DFT results

formula	space group	system	theory	remark	result
trigonal Zn₃Au₂	P3̄m1, No. 164	-	PET-MAD-S 1.6 (machine-learned potential)	-	formation energy per atom -0.2 eV per atom
trigonal SnHf₂S₅Te	P3m1, No. 156	Teᵢ⁰ center, 36-atom supercell	r²SCAN	doubtful	density of states N(E) averaged over approximately EF ± 0.4 eV 0.094 states/eV per atom
tetragonal SnSTe	I4₁md, No. 109	Te_Sn⁰ center, 24-atom supercell	SCAN+rVV10	-	density of states N(E) averaged over approximately EF ± 0.4 eV 0.281 states/eV per atom
orthorhombic Cu₅Au (100)	Cmmm, No. 65	5.5 Å thick film	r²SCAN	-	electron work function 4.7 eV
GeSnSTe	Cm	-	GGA-PBEsol	-	mean atomic volume 25 Å^3/atom
orthorhombic AuPd₄W	Pmmm, No. 47	-	EAM (force field)	-	mean atomic volume 16 Å^3/atom
orthorhombic CuScB	Cmcm, No. 63	V_Sc⁰ center, 30-atom host supercell, chemical potentials taken from the elemental phases	GGA-PBEsol	-	defect formation enthalpy ΔHf 4.4 eV
monoclinic Co₂La₂Mg₃	C2/m, No. 12	-	GGA-PBEsol	-	formation energy per atom 0.0 eV per atom
trigonal Ge₅Si₅C₂	P3m1, No. 156	V_Si⁰ center (next to 3 C and 1 Ge), 36-atom host supercell, chemical potentials taken from the elemental phases	r²SCAN	doubtful	defect formation enthalpy ΔHf 0.8 eV
α-FeSi₂	-	Co_Fe center, Co doping level: 12.5%	mTASK	doubtful	density of states N(E) averaged over approximately EF ± 0.4 eV 0.251 states/eV per atom; spin polarization ratio near the Fermi energy 37.71 %; cell spin magnetic moment 1.867 μ_B; largest local magnetic moment (spin contribution) 0.738 μ_B
tetragonal MnCuIn₂S₄	I4̄2m, No. 121	Zn_In center, 1 out of 8	HSE06	-	largest local magnetic moment (spin contribution) 4.425 μ_B
monoclinic BiScS₂ (010)	C2/c, No. 15	9.1 Å thick film	GGA-PBEsol	-	calculated band gap 0.0 eV